Computed values

| Compound | Case | Functional | Remark | Ta 4f7/2 core-level shift with respect to the substrate line [eV] | Ta 4f7/2 initial-state shift vs. the substrate line [eV] | Ta 4f7/2 core-level shift from the substrate line (final-state part only) [eV] |
|---|---|---|---|---|---|---|
| clean, distorted cubic TaN(100) surface | surface Ta atom (bonded to 5 N, and to F and C of the adsorbate; 0.1 Å below the adsorbate-free surface's top heavy atom) beside reacted hexafluorobutadiene (split into C4F2 (on N and Ta) and 4 × F (on Ta)), coverage 0.65 per nm² | r2SCAN ΔSCF on r2SCAN+rVV10 geometries | its lab check passed, but had no case like this; the thin slab distorts; the surface is metastable, as it has a lower form; the slab is probably too thin, so it may be 0.4 eV off; other products may be lower | 1.04 | 0.95 | 0.09 |